{"compound": "solid C4H10BCl3O (SMILES CC[O+](CC)[B-](Cl)(Cl)Cl)", "system": "molecular crystal, space group Pbcn, 8 formula units per primitive cell", "method": "rev-vdW-DF2", "remark": "this method missed its lab check on differences between like compounds; melting and decomposition are ignored; this functional's sublimation energies depend on the pseudopotentials", "common logarithm of the equilibrium vapor pressure in Pa at 25 °C": -1.5, "common logarithm of the equilibrium vapor pressure in Pa at 50 °C": -0.2, "common logarithm of the equilibrium vapor pressure in Pa at 100 °C": 1.9, "common logarithm of the equilibrium vapor pressure in Pa at 150 °C": 3.4, "T_sub(P_vap = 1 Torr) [K]": 381}
{"compound": "BN", "space_group": "F-43m", "system": "Mg on B's site next to Mg on B's site, charge -1, spin 1/2, about C2v symmetry, nucleus: N with 4 B at 1.54 to 1.58 Å, 2.37 Å from the atom with the most spin, mean of 4 alike", "method": "hybrid DFT (HSE06)", "isotropic hyperfine parameter A_iso of ¹⁴N [MHz]": 4.07, "¹⁴N dipolar HFCC A_dip (A∥ = A_iso + 2A_dip) [MHz]": 2.47, "¹⁴N nuclear quadrupole coupling constant [MHz]": 0.42, "asymmetry of the EFG tensor": 0.75, "Voronoi spin population of the atom [electrons]": 0.036, "local s-channel spin population (PAW-sphere projection) [electrons]": 0.002}